Computed values

* Ta2SiTe2 [R3m, no. 160]: DFT-r2SCAN crystallographic density Dx 8.62 g/cc, ΔE vs. competing phases 243 meV atom⁻¹, cohesive energy 5.33 eV atom⁻¹, density of states at the Fermi level 0.11 per eV per atom
* delafossite CuGaO2: r²SCAN+rVV10 crystallographic density Dx 6.36 g/cc, ΔE vs. competing phases -10 meV atom⁻¹, cohesive energy 4.77 eV atom⁻¹ [observed: density 6.034 g/cm³ (X-ray)]
* CuFeO(AsO4) [C2/c, no. 15]: r²SCAN+U cell volume per atom 12 Å³ per atom
* TiBe4Zn [Cmmm, no. 65]: DFT-r2SCAN net magnetization 0.0 μB/atom
* LaC4 [Pbam, no. 55]: DFT-PBE cell volume per atom 11 Å³ per atom
* KAgPo [Pnma, no. 62]: r²SCAN+rVV10 net magnetization 0.0 μB/atom
* BaRh2Si2 [I4/mmm, no. 139]: DFT-PBE formation energy per atom -0.9 eV atom⁻¹
* LiPbBrF2 [P4mm, no. 99]: r²SCAN+rVV10 net magnetization 0.0 μB/atom